DFT results

At the perturbation theory (r²SCAN) level, ordered SnSe0.5S0.5 (Pmc21) (temperature: 600, bands: hse06, carriers: electrons, doping: 19) shows an AMSET input high-frequency relative permittivity of 13.9.
According to perturbation theory (r²SCAN), Nb2Pd3Se8 (Pbam) has an AMSET input high-frequency relative permittivity of 14.6.
According to perturbation theory (r²SCAN), chalcostibite CuSbS2 (Pnma) has an AMSET input high-frequency relative permittivity of 12.3.
At the perturbation theory (r²SCAN) level, Al2BiP (I-42d) shows an AMSET input high-frequency relative permittivity of 10.6.
At the perturbation theory (r²SCAN) level, HgGeN2 (Pna21) shows an AMSET input high-frequency relative permittivity of 8.5.
At the perturbation theory (r²SCAN) level, AgCd2AlTe4 (I-42m) (temperature: 300, bands: hse06, carriers: electrons, doping: 19) shows an AMSET input high-frequency relative permittivity of 7.5.
According to perturbation theory (r²SCAN), ordered Hg0.5Cd0.25Zn0.25S (I-42m) has an AMSET input high-frequency relative permittivity of 7.2.
According to perturbation theory (r²SCAN), ordered InSe0.75S0.25 (Cm) (temperature: 300, bands: hse06, carriers: electrons, doping: 19) has an AMSET input high-frequency relative permittivity of 7.0.
According to perturbation theory (r²SCAN), AgCd2GaTe4 (I-42m) (temperature: 900, bands: hse06, carriers: holes, doping: 19) has an AMSET input high-frequency relative permittivity of 8.5.
At the perturbation theory (r²SCAN) level, (C5H5NBr)(BF4) (C2/c) shows an AMSET input high-frequency relative permittivity of 2.3.
At the perturbation theory (r²SCAN) level, Ag2CdGeTe4 (Pc) (temperature: 600, bands: hse06, carriers: holes, doping: 19) shows an AMSET input high-frequency relative permittivity of 10.3.
At the perturbation theory (r²SCAN) level, ordered AuTe0.5S0.5 (Cm) shows an AMSET input high-frequency relative permittivity of 12.3.